Calculated properties

| Crystal | Space group | Theory | Result |
|---|---|---|---|
| rhombohedral B<sub>7</sub>NP<sub>6</sub> | #146 | GFN1-xTB (tight binding) | elastic constant C<sub>13</sub> 64.45 GPa; elastic constant C<sub>33</sub> 427.2 GPa; elastic constant C<sub>44</sub> 138.3 GPa; Poisson's ratio (Hill) 0.175; Vickers hardness predicted by an empirical model 22.81 GPa; longitudinal sound velocity v<sub>l</sub> (polycrystalline) 11.32 km s⁻¹ |
| hexagonal LiSrSb | #194 | PBEsol | elastic constant C<sub>13</sub> 20.50 GPa; elastic constant C<sub>33</sub> 48.57 GPa; elastic constant C<sub>44</sub> 31.55 GPa; median of the energy distribution of optical transitions 2.790 eV; Poisson's ratio (Hill) 0.178; longitudinal sound velocity v<sub>l</sub> (polycrystalline) 4.124 km s⁻¹ |
| trigonal NaLiZnTe<sub>2</sub> | #156 | PBEsol | elastic constant C<sub>13</sub> 13.94 GPa; elastic constant C<sub>33</sub> 40.33 GPa; elastic constant C<sub>44</sub> 11.41 GPa; Poisson's ratio (Hill) 0.277; longitudinal sound velocity v<sub>l</sub> (polycrystalline) 3.211 km s⁻¹; polycrystalline transverse sound velocity 1.784 km s⁻¹ |
| rhombohedral SbAsN<sub>6</sub> | #146 | PBEsol | elastic constant C<sub>13</sub> 53.39 GPa; elastic constant C<sub>33</sub> 393.8 GPa; elastic constant C<sub>44</sub> 68.10 GPa; Poisson's ratio (Hill) 0.295; longitudinal sound velocity v<sub>l</sub> (polycrystalline) 5.920 km s⁻¹; polycrystalline transverse sound velocity 3.194 km s⁻¹ |
| rhombohedral Zr<sub>2</sub>VIn<sub>3</sub> | #166 | HSE06 | elastic constant C<sub>13</sub> 55.34 GPa; elastic constant C<sub>33</sub> 199.4 GPa; elastic constant C<sub>44</sub> 77.01 GPa; maximum spin magnetic moment on a single atom 2.465 Bohr magnetons; Poisson's ratio (Hill) 0.217; longitudinal sound velocity v<sub>l</sub> (polycrystalline) 5.032 km s⁻¹ |
| trigonal K<sub>2</sub>SnH<sub>6</sub> | #164 | PBEsol | elastic constant C<sub>13</sub> 9.31 GPa; elastic constant C<sub>33</sub> 32.32 GPa; elastic constant C<sub>44</sub> 12.24 GPa; Poisson's ratio (Hill) 0.221; longitudinal sound velocity v<sub>l</sub> (polycrystalline) 3.749 km s⁻¹; polycrystalline transverse sound velocity 2.243 km s⁻¹ |
| Hf2WPd | P4/mmm | PBEsol | elastic constant C<sub>13</sub> 131.9 GPa; elastic constant C<sub>33</sub> 237.1 GPa; elastic constant C<sub>44</sub> 73.18 GPa; Poisson's ratio (Hill) 0.335; longitudinal sound velocity v<sub>l</sub> (polycrystalline) 4.158 km s⁻¹; polycrystalline transverse sound velocity 2.070 km s⁻¹ |
| tetragonal VNi | #123 | optB86b-vdW | elastic constant C<sub>13</sub> 153.0 GPa; elastic constant C<sub>33</sub> 358.0 GPa; elastic constant C<sub>44</sub> 137.2 GPa; Poisson's ratio (Hill) 0.320; longitudinal sound velocity v<sub>l</sub> (polycrystalline) 6.534 km s⁻¹; polycrystalline transverse sound velocity 3.365 km s⁻¹ |
| tetragonal HfTaC<sub>2</sub> | #123 | PBEsol | elastic constant C<sub>13</sub> 125.1 GPa; elastic constant C<sub>33</sub> 657.2 GPa; elastic constant C<sub>44</sub> 189.4 GPa; Poisson's ratio (Hill) 0.210; longitudinal sound velocity v<sub>l</sub> (polycrystalline) 6.524 km s⁻¹; polycrystalline transverse sound velocity 3.952 km s⁻¹ |
| tetragonal Ba<sub>2</sub>HfS<sub>2</sub>Se<sub>2</sub> | #139 | rVV10+SOC | elastic constant C<sub>13</sub> 26.83 GPa; elastic constant C<sub>33</sub> 100.8 GPa; elastic constant C<sub>44</sub> 18.49 GPa; Poisson's ratio (Hill) 0.283; longitudinal sound velocity v<sub>l</sub> (polycrystalline) 4.158 km s⁻¹; polycrystalline transverse sound velocity 2.288 km s⁻¹ |
| tetragonal CsNaHgTe<sub>2</sub> | #119 | WC | elastic constant C<sub>13</sub> 11.88 GPa; elastic constant C<sub>33</sub> 25.24 GPa; elastic constant C<sub>44</sub> 9.53 GPa; Poisson's ratio (Hill) 0.266; longitudinal sound velocity v<sub>l</sub> (polycrystalline) 2.357 km s⁻¹; polycrystalline transverse sound velocity 1.332 km s⁻¹ |
| rhombohedral SbTlF<sub>6</sub> | #148 | HSE06 | elastic constant C<sub>13</sub> 3.92 GPa; elastic constant C<sub>33</sub> 6.98 GPa; elastic constant C<sub>44</sub> 6.26 GPa; Poisson's ratio (Hill) 0.215; longitudinal sound velocity v<sub>l</sub> (polycrystalline) 1.533 km s⁻¹; polycrystalline transverse sound velocity 0.923 km s⁻¹ |
| tetragonal AlB<sub>2</sub>N<sub>2</sub>P | #119 | PBEsol | elastic constant C<sub>13</sub> 136.7 GPa; elastic constant C<sub>33</sub> 397.9 GPa; elastic constant C<sub>44</sub> 198.4 GPa; Poisson's ratio (Hill) 0.195; Vickers hardness predicted by an empirical model 25.03 GPa; longitudinal sound velocity v<sub>l</sub> (polycrystalline) 11.70 km s⁻¹ |
| tetragonal MgScPt | #107 | HSE06 | elastic constant C<sub>13</sub> 63.25 GPa; elastic constant C<sub>33</sub> 95.99 GPa; elastic constant C<sub>44</sub> 55.88 GPa; Poisson's ratio (Hill) 0.287; longitudinal sound velocity v<sub>l</sub> (polycrystalline) 4.284 km s⁻¹; polycrystalline transverse sound velocity 2.343 km s⁻¹ |
| trigonal K<sub>2</sub>AgIrH<sub>6</sub> | #164 | LDA+SOC | elastic constant C<sub>13</sub> 1.05 GPa; elastic constant C<sub>33</sub> 166.4 GPa; elastic constant C<sub>44</sub> 3.19 GPa; Poisson's ratio (Hill) 0.298 |
| tetragonal Pb<sub>2</sub>GaNbO<sub>6</sub> | #123 | PBEsol | elastic constant C<sub>13</sub> 116.0 GPa; elastic constant C<sub>33</sub> 271.9 GPa; elastic constant C<sub>44</sub> 88.25 GPa; Poisson's ratio (Hill) 0.279; longitudinal sound velocity v<sub>l</sub> (polycrystalline) 5.819 km s⁻¹; polycrystalline transverse sound velocity 3.221 km s⁻¹ |
| rhombohedral GdYIr<sub>3</sub>Ga | #160 | PBEsol | elastic constant C<sub>13</sub> 122.6 GPa; elastic constant C<sub>33</sub> 282.4 GPa; elastic constant C<sub>44</sub> 42.63 GPa; maximum spin magnetic moment on a single atom 6.973 Bohr magnetons; Poisson's ratio (Hill) 0.332; longitudinal sound velocity v<sub>l</sub> (polycrystalline) 4.358 km s⁻¹ |
| rhombohedral CeOHI | #166 | HSE06+D3(BJ) | elastic constant C<sub>13</sub> 17.35 GPa; elastic constant C<sub>33</sub> 70.28 GPa; elastic constant C<sub>44</sub> 16.17 GPa; Poisson's ratio (Hill) 0.239 |
| trigonal ordered Cd<sub>0.875</sub>Hg<sub>0.125</sub>Te | #156 | PBEsol | elastic constant C<sub>13</sub> 27.61 GPa; elastic constant C<sub>33</sub> 70.49 GPa; elastic constant C<sub>44</sub> 11.43 GPa; Poisson's ratio (Hill) 0.350; longitudinal sound velocity v<sub>l</sub> (polycrystalline) 3.124 km s⁻¹; polycrystalline transverse sound velocity 1.499 km s⁻¹ |
| HfZr2S4Se2 | P-3m1 | rVV10 | elastic constant C<sub>13</sub> 11.42 GPa; elastic constant C<sub>33</sub> 42.92 GPa; elastic constant C<sub>44</sub> 10.27 GPa; Poisson's ratio (Hill) 0.240 |
| PtCu2Al | P4/mmm | PBEsol | elastic constant C<sub>13</sub> 149.9 GPa; elastic constant C<sub>33</sub> 241.3 GPa; elastic constant C<sub>44</sub> 88.84 GPa; intraband plasma frequency ω<sub>p</sub> (isotropic average) 6.696 eV; ħω_p,ab 7.188 eV; c-axis unscreened plasma energy 5.584 eV |
| tetragonal GdCuMnGe<sub>2</sub> | #119 | r2SCAN | elastic constant C<sub>13</sub> 70.22 GPa; elastic constant C<sub>33</sub> 159.8 GPa; elastic constant C<sub>44</sub> 63.48 GPa; maximum spin magnetic moment on a single atom 7.183 Bohr magnetons; Poisson's ratio (Hill) 0.255; longitudinal sound velocity v<sub>l</sub> (polycrystalline) 4.681 km s⁻¹ |
| KCuH2 | I-42d | PBEsol | elastic constant C<sub>13</sub> 26.06 GPa; elastic constant C<sub>33</sub> 46.02 GPa; elastic constant C<sub>44</sub> 14.49 GPa; Poisson's ratio (Hill) 0.298; longitudinal sound velocity v<sub>l</sub> (polycrystalline) 4.129 km s⁻¹; polycrystalline transverse sound velocity 2.214 km s⁻¹ |
| CaSr3S4 | P4/mmm | LDA | elastic constant C<sub>13</sub> 20.22 GPa; elastic constant C<sub>33</sub> 141.7 GPa; elastic constant C<sub>44</sub> 27.98 GPa; Poisson's ratio (Hill) 0.239; longitudinal sound velocity v<sub>l</sub> (polycrystalline) 5.564 km s⁻¹; polycrystalline transverse sound velocity 3.259 km s⁻¹ |